At the HSE06@PBE level, rhombohedral Na<sub>2</sub>Li<sub>2</sub>OSe (R-3m) shows a calculated smallest direct gap of 2.185 eV.

According to DFT-PBE, MgSn2O3 (Cmc21) has a calculated band gap of 1.17 eV.

According to PET-OMAD-S (machine-learned potential), orthorhombic MoAg intermetallic (Cmmm) (under uniaxial strain of -1% in the [001] direction) has a lowest optical phonon at the zone centre (negative if imaginary) of 69.33 cm⁻¹.

At the SevenNet-l3i5 (machine-learned potential) level, hexagonal Cu<sub>3</sub>Te<sub>2</sub>Se (P-6m2) shows an energy of formation of -0.05 eV/atom.

According to PET-OMat-S (machine-learned potential), hexagonal vanadium niobium carbide (VNbC<sub>2</sub>) (P-6m2) has an energy of formation of -0.14 eV/atom.

According to DFT-PBEsol, a sheet of cuprous bromide has a lowest optical phonon at the zone centre (negative if imaginary) of 59.10 cm⁻¹.

At the HSE06@PBE level, orthorhombic ordered Hf<sub>0.25</sub>Zr<sub>0.75</sub>O<sub>2</sub> (Pmm2) (-2.4% axial strain along [010] at fixed cross-section) shows a calculated smallest direct gap of 6.309 eV.

According to DFT-PBE, rhombohedral ruthenium nickel germanide (RuNiGe<sub>4</sub>) (R-3m) has an energy of formation of -0.07 eV/atom.

According to DFT-PBE, Sc2Ti5Ni21 (P-3m1) has a net moment of 0.00 μB/atom.

At the PET-OMat-S (machine-learned potential) level, orthorhombic TiMoCoAl intermetallic (Pmmm) shows a bulk modulus of 163 GPa.

According to PET-MAD-S 1.6 (machine-learned potential), pyrite-type osmium disulfide (Pa-3) has an energy of formation of -0.53 eV/atom. When it is measured, the formation enthalpy is -147 kJ/mol, or -0.509 eV/atom.

At the mBJ level, ZrGe2N4 (R3m) shows a mean electron mass of 0.19 m_e.

According to PET-OMat-S (machine-learned potential), AlInN2 (R-3m) (+2.25% uniaxial strain along [0001], other dimensions held) has an energy relative to the unstrained cell of 7.204 meV/atom and a uniaxial stress, positive in tension of 9.648 GPa.

At the DFT (LDA) level, a sheet of titanium(IV) sulfide (remark: doubtful) shows a work function of 5.93 eV.

According to DFT-PBEsol, rhombohedral scandium aluminate (R3c) has a static permittivity of 15.4.

At the DFT (LDA) level, trigonal mercury manganese sulfide (HgMnS<sub>2</sub>) (P3m1) (remark: not the ground state) shows a lowest optical phonon at the zone centre (negative if imaginary) of 35.23 cm⁻¹.